{"compound": "CsCu₃S₂", "space_group": "P3̄m1, no. 164", "method": "HSEsol", "volume per atom [Å³/atom]": 27.1}
{"compound": "Pb3I5Br", "space_group": "P-1", "method": "PBE", "volume per atom [Å³/atom]": 68.0}